Simulation summary

We ran HSE on C substituting for N (C_N) (site 3 of 5) in tetragonal YSc7N8 [No. 123] (6.25% C substitution) and found that its calculated energy gap between occupied and unoccupied states is 0.000 eV and its calculated widest DOS gap near the Fermi level E_F is 0.305 eV.

We ran DFT-LDA on monoclinic AuO [No. 14] and found that its calculated energy gap between occupied and unoccupied states is 0.043 eV.

When neutral interstitial Cl (Cl_i) in trigonal TlHgInCl6 [No. 149] (periodic cell with 27 atoms) is calculated with HSE, the calculated energy gap between occupied and unoccupied states is 1.976 eV, the net magnetic moment of the simulation cell (spin only) is 1 μ_B and the largest atomic spin magnetic moment is 0.545 μ_B.

When neutral As on the Au site (As_Au) in hexagonal CaAuAs [No. 186] (periodic cell with 24 atoms) is calculated with GGA-PBEsol, the calculated energy gap between occupied and unoccupied states is 0.000 eV.